Simulation summary

reaction MoCp(CO)2(NO)* + O* → MoCp(CO)(NO)* + CO2* on Mo(111) | RPBE//rev-vdW-DF2 (remark: a much lower path may exist; only an estimate, as no saddle converged) | transition-state energy relative to the separately adsorbed reactants: 2.74 eV
reaction Ru(C2H5)Cp(CO)2* + O* → Ru(C2H4)Cp(CO)2* + OH* on Ru(10-15) | rev-vdW-DF2 (remark: this method missed its lab check) | transition-state energy relative to the separately adsorbed reactants: 2.08 eV
the reaction cyclo[CH(O)CHCH2CHCHCH]* + O* → cyclo[CCH(O)CHCHCHCH2]* + OH* on Rh(211) | RPBE//rev-vdW-DF2 | transition-state energy relative to the separately adsorbed reactants: 1.26 eV